Simulation summary

rhombohedral Ge3Si2 (No. 160), +3% (100) biaxial strain | GFN1-xTB (tight binding) (remark: doubtful: the gap is so narrow that the bands may be crossed or inverted) | computed minimum direct energy gap: 0.223 eV
tetragonal Pb2HfTiO6 (No. 99), initial structure: P4mm | hybrid DFT (HSE06) | computed minimum direct energy gap: 4.075 eV